decomposition of adsorbed CH2CCHC to adsorbed CH2C and adsorbed CHC on Ir(111) with 3.9 preadsorbed C atoms per nm², 1.03 nm² cell by rev-vdW-DF2 (remark: not checked against measurements; the layer rearranges into a higher form than its reference, and a lower one may exist; the search may have missed a lower arrangement of the layer) → ΔrE for separately adsorbed species 0.62 eV